Mo4S4SeTe3 (Cm, No. 8), vanadium on the Mo site (next to 4 S and 2 Se), 1 in 8 by PBE+D3(BJ) (remark: doubtful) => calculated maximum bandgap in the neighbourhood of the Fermi energy 0.341 eV